Calculated properties

crystal, symmetry, method, result
Na2FeAlMo2O10, P1, r2SCAN+U, energy gain ΔE of the spin-spiral (SS) state vs. the lowest collinear state 0.0 meV per magnetic atom; proportion of the spin-twist energy penalty cancelled by competing interactions 30 %; angle away from parallel or antiparallel alignment for the spiral's nearest rotating spins 0.00 degrees; spin-spiral twist rate q 0 ° per nm
FeHfF6, Immm, r2SCAN+U, energy gain ΔE of the spin-spiral (SS) state vs. the lowest collinear state 0.0 meV per magnetic atom; angle away from parallel or antiparallel alignment for the spiral's nearest rotating spins 0.00 degrees; spin-spiral twist rate q 0 ° per nm
trigonal Al3FeCu4O8, P-3m1, r2SCAN+U, energy gain ΔE of the spin-spiral (SS) state vs. the lowest collinear state 1.0 meV per magnetic atom; spin-spiral twist rate q 274 ° per nm; spin-spiral wavelength λ 13 angstrom; angle away from parallel or antiparallel alignment for the spiral's nearest rotating spins 79 degrees
L21 GaMnIr2, -, r²SCAN, energy gain ΔE of the spin-spiral (SS) state vs. the lowest collinear state 0.0 meV per magnetic atom; spin-spiral twist rate q 0 ° per nm; angle away from parallel or antiparallel alignment for the spiral's nearest rotating spins 0.00 degrees
hexagonal In2FeMnO6, P-6m2, r2SCAN+U, energy gain ΔE of the spin-spiral (SS) state vs. the lowest collinear state 9.3 meV per magnetic atom; spin-spiral twist rate q 712 ° per nm; spin-spiral wavelength λ 5 angstrom; angle away from parallel or antiparallel alignment for the spiral's nearest rotating spins 60 degrees
orthorhombic In8Fe3MnCu4O20, Pmm2, r2SCAN+U, energy gain ΔE of the spin-spiral (SS) state vs. the lowest collinear state 4.6 meV per magnetic atom; angle away from parallel or antiparallel alignment for the spiral's nearest rotating spins 75 degrees
tetragonal Ni4Co3, I4/mmm, r²SCAN, energy gain ΔE of the spin-spiral (SS) state vs. the lowest collinear state 0.0 meV per magnetic atom; angle away from parallel or antiparallel alignment for the spiral's nearest rotating spins 0.00 degrees; spin-spiral twist rate q 0 ° per nm
MgRu2O8, P1, r2SCAN+rVV10, energy gain ΔE of the spin-spiral (SS) state vs. the lowest collinear state 0.0 meV per magnetic atom; proportion of the spin-twist energy penalty cancelled by competing interactions 0.00 %; angle away from parallel or antiparallel alignment for the spiral's nearest rotating spins 0.00 degrees; spin-spiral twist rate q 0 ° per nm
monoclinic CoMnZr2Si2, P2_1/m, r²SCAN, energy gain ΔE of the spin-spiral (SS) state vs. the lowest collinear state 0.0 meV per magnetic atom; spin-spiral twist rate q 0 ° per nm; angle away from parallel or antiparallel alignment for the spiral's nearest rotating spins 0.00 degrees
YMnO4, I41/amd, r²SCAN, energy gain ΔE of the spin-spiral (SS) state vs. the lowest collinear state 0.0 meV per magnetic atom; spin-spiral twist rate q 0 ° per nm; angle away from parallel or antiparallel alignment for the spiral's nearest rotating spins 0.00 degrees
monoclinic Fe2Mn2Cd3Li5Rb7Se14, Cm, r2SCAN+rVV10, energy gain ΔE of the spin-spiral (SS) state vs. the lowest collinear state 3.1 meV per magnetic atom; spin-spiral twist rate q 367 ° per nm; spin-spiral wavelength λ 10 angstrom; angle away from parallel or antiparallel alignment for the spiral's nearest rotating spins 77 degrees
manganese metasilicate clinopyroxene, -, r2SCAN+U, energy gain ΔE of the spin-spiral (SS) state vs. the lowest collinear state 0.0 meV per magnetic atom; angle away from parallel or antiparallel alignment for the spiral's nearest rotating spins 0.00 degrees; spin-spiral twist rate q 0 ° per nm